gaseous In(SiH3)3⁺ (doublet, cation of: tris(silyl)indium) was studied in ωB97X-D3(BJ), where its shortest In-Si distance (center to ligand) equals 2.537 Å, its longest In-Si distance (center to ligand) equals 2.679 Å, its smallest Si-In-Si angle equals 78 degrees and its largest Si-In-Si angle equals 147 degrees.